With PET-OMat-S (machine-learned potential), we obtain for rhombohedral Sn4As7N (space group R3, #146) an atomic volume of 23.7 Å^3/atom.